## Dy3BeCrS7 in P6_3
DFT-r2SCAN results
mean-field ordering temperature excluding 4f moments: 201 K
paramagnetic Curie temperature θp with 4f moments omitted: -174 K

## Dy3FeGaSe7 in P6_3
DFT-r2SCAN results
mean-field ordering temperature excluding 4f moments: 227 K
paramagnetic Curie temperature θp with 4f moments omitted: -235 K